{"formula": "aluminum nitride AlN", "sg": "P63mc", "case": "ordered alloy formed by replacing 1 out of every 8 Al atoms with Ca, wurtzite structure, neutral Al7CaN8 cell of symmetry Cm", "xc": "DFT-PBEsol", "mean lattice parameter ⟨a⟩ (host-cell basis) [Å]": 3.188, "mean lattice constant b (of the host's cell) [Å]": 3.176, "mean cell parameter c, normalised to the host cell [Å]": 5.102, "mean cell angle β (of the host's cell) [degrees]": 90.69, "mean cell angle γ (of the host's cell) [degrees]": 119.87}
{"formula": "Si", "sg": "Fd-3m", "case": "ordered alloy formed by replacing 1 out of every 16 Si atoms with Pb, Si15Pb (F-43m), uncharged cell", "xc": "DFT-r2SCAN", "mean lattice parameter ⟨a⟩ (host-cell basis) [Å]": 5.526, "volume change per Pb atom relative to the pure host [Å^3]": 15.6}